{"formula": "trigonal VTaCSe2", "sg": "P3m1, #156", "case": "+1.5% biaxial strain parallel to (11-20)", "xc": "r2SCAN+SOC", "computed band gap [eV]": 0.00}
{"formula": "tetragonal Mo3Sn", "sg": "P4/mmm, #123", "xc": "r²SCAN", "atomic volume [Å³/atom]": 16.7}
{"formula": "CdAs2", "sg": "I4122", "case": "-2.25% uniaxial strain along [110]", "xc": "HSE", "atomic volume [Å³/atom]": 25.1}
{"formula": "tetragonal NbMnGa", "sg": "I4mm, #107", "xc": "GGA-PBEsol", "bulk modulus K [GPa]": 181}
{"formula": "BaSn3Pd", "sg": "I4mm", "xc": "r²SCAN", "phonon contribution to the basal-plane electrical resistivity at room temperature [μΩ·cm]": 17.46, "phonon-limited resistivity along the c axis at room temperature [μΩ·cm]": 28.16, "electron-phonon mass enhancement parameter λ": 0.355, "electron mean free path at room temperature [nm]": 10.53}
{"formula": "monoclinic Mg5NiO6", "sg": "C2/m, #12", "xc": "r2SCAN+rVV10", "harmonic average of the effective mass of holes over crystal directions [m₀]": 1.518, "largest on-site spin moment [Bohr magnetons]": 1.665}
{"formula": "tetragonal CrRh4CuGa2", "sg": "P4/mmm, #123", "case": "under an applied pressure of 10 GPa", "xc": "GGA-PBEsol", "magnetization M [Bohr magnetons per atom]": 0.00}
{"formula": "tetragonal V3Cu2", "sg": "I4/mmm, #139", "xc": "PET-MAD-S 1.6 (machine-learned potential)", "bulk modulus K [GPa]": 164}